{"compound": "O'3-sodium nickelate (100)", "space_group": "C2/m, monoclinic", "system": "t_film = 10.0 Å", "method": "PET-OMat-S (machine-learned potential)", "surface energy per unit area [J/m2]": 1.06}
{"compound": "InScO3", "space_group": "R3c", "system": "(11-20) surface, 8.2 Å film", "method": "r2SCAN meta-GGA", "surface energy per unit area [J/m2]": 1.55}